At the r2SCAN+rVV10 level, perovskite-type CaTiO₃ in which neodymium replaces 2 of the calcium atoms and aluminum replaces 2 of the titanium atoms in 8 formula units (single SQS realization in space group Pm, no external stress, a ≤ b ≤ c in the pseudocubic frame) (remark: not checked against measurements; the perovskite cell's tilts and polarity may come from its cation order; the cell is polar, so this may be a frozen ferroelectric's response; includes local shifts around the defects) shows an ionic polarization calculated from formal charges of 3.0 μC/cm2.
At the LDA level, the anatase polymorph of TiO₂ with substitution of 1 Ti by Lu and 1 O by F in every 16 formula units (lowest-energy config. found, stress = 0, s.g. Pmm2, ideal-anatase axes a ≤ b) (remark: not checked against measurements; functionals disagree on whether it's polar; the cell is polar, so this may be a frozen ferroelectric's response; includes local shifts around the defects) shows an ionic polarization calculated from formal charges of 1.7 μC/cm2.
At the PBEsol level, Bi-doped rutile TiO₂ with 1 Bi replacing Ti and 1 interstitial H per 16 formula units (lowest in energy of the arrangements tried, relaxed to σ_ij = 0, P1 space group, indexed on the ideal rutile cell with a ≤ b) (remark: not checked against measurements; the rutile cell can't hold a distortion that may lower it; functionals disagree on how polar it is; the cell is polar, so this may be a frozen ferroelectric's response; undoped rutile TiO2 comes out much too soft; includes local shifts around the defects) shows an ionic polarization calculated from formal charges of 10.7 μC/cm2.
At the LDA level, rutile TiO2 with 1 Dy for Ti and 1 F for O in 16 formula units (lowest arrangement found, stress-free, space group Cm, the ideal rutile cell's axes a ≤ b) (remark: not checked against measurements; the rutile cell can't hold a distortion that may lower it; the cell is polar, so this may be a frozen ferroelectric's response; undoped rutile TiO2 comes out much too soft; includes local shifts around the defects) shows an ionic polarization calculated from formal charges of 8.0 μC/cm2.
According to LDA, a cell of 16 SrO formula units in the NaCl structure with 8 Ba substituting for Sr (stress-free P1 structure, one SQS configuration, axes of the pseudocubic cell with a ≤ b ≤ c) (remark: not checked against measurements; the cell is polar, so this may be a frozen ferroelectric's response; includes local shifts around the defects) has an ionic polarization calculated from formal charges of 1.1 μC/cm2.
According to LDA, anatase TiO₂ co-doped with 1 Al and 1 V on Ti sites per 16 formula units (lowest-energy config. found, stress = 0, SG Pm, ideal anatase axes a ≤ b) (remark: not checked against measurements; the cell is polar, so this may be a frozen ferroelectric's response; includes local shifts around the defects) has an ionic polarization calculated from formal charges of 2.8 μC/cm2.